Computed values

InGaZnO4 in a low-density amorphous state at 4.75 g/cm³, Zn atom (neighbours O at 1.92, 1.97 and 2.03 Å; nearest metal Ga at 2.87 Å; 3.82 Å from the defect) at an O vacancy holding one H (charge 0; as H on metal; the missing O was bonded to 1 Ga and 3 Zn; nearest metals Ga at 1.6 Å, Zn at 1.8 Å, Zn at 2.2 Å, Zn at 3.7 Å and Zn at 3.8 Å) by LAK on r2SCAN geometries (remark: not checked against measurements; a learned potential made the glass; the isotropic part lacks core polarization; this form is never the stable one in HSE06) -> isotropic value of the ⁶⁷Zn hyperfine A tensor 116 MHz, ⁶⁷Zn hyperfine coupling Axx (smallest-magnitude principal value) 106 MHz, principal ⁶⁷Zn HFCC (middle in magnitude) 110 MHz, largest-magnitude principal component of the zinc-67 hyperfine interaction 132 MHz